DFT results

W2S5O (space group #139) / PET-OMAD-S (machine-learned potential) (remark: doubtful: the cell and its end members may not have kept one structure) / energy of mixing ΔE_mix (reference states: WO3 and WS3, both in space group Pm-3m) 16.26 meV per atom
WSO2 (space group P4/mmm) / RPA@r2SCAN (remark: doubtful: the cell and its end members may not have kept one structure) / energy of mixing ΔE_mix (reference states: WO3 and WS3, both in space group Pm-3m) 16.27 meV per atom